{"formula": "Sc6Bi3As2Te", "sg": "C2/m, #12", "xc": "r2SCAN meta-GGA", "colour CIELAB (L*)": 71, "colour CIELAB (a*)": -1, "colour CIELAB (b*)": -4, "colour CIELAB (C*)": 4}
{"formula": "ordered Hf0.25Ti0.75C", "sg": "Pm-3m, #221", "xc": "r2SCAN meta-GGA", "colour CIELAB (L*)": 74, "colour CIELAB (a*)": 0.00, "colour CIELAB (b*)": 1, "colour CIELAB (C*)": 1}
{"formula": "BaPdSn6", "sg": "P4/mmm, #123", "xc": "r2SCAN meta-GGA", "colour CIELAB (L*)": 83, "colour CIELAB (a*)": 1, "colour CIELAB (b*)": -1, "colour CIELAB (C*)": 1}
{"formula": "WRh5", "sg": "Amm2, #38", "xc": "r2SCAN meta-GGA", "colour CIELAB (L*)": 87, "colour CIELAB (a*)": -1, "colour CIELAB (b*)": 2, "colour CIELAB (C*)": 2}